DFT results

melt-quenched amorphous La₂Si₂O₇, Ag in an interstitial position, mean across sites by hybrid DFT (HSE06) (remark: this method missed its lab check; a learned potential made the glass) => vertical defect level above Ev, charge state -1 to 0 2.71 eV, vertical charge transition level below the CBM, charge -1 to 0 3.13 eV
melt-quenched amorphous TiO₂, Ni at the Ti position, mean across sites by hybrid DFT (HSE06) (remark: this method missed its lab check; a learned potential made the glass; only 2 of 6 sites gave a value) => vertical defect level above Ev, charge state -1 to 0 0.14 eV, vertical charge transition level below the CBM, charge -1 to 0 4.11 eV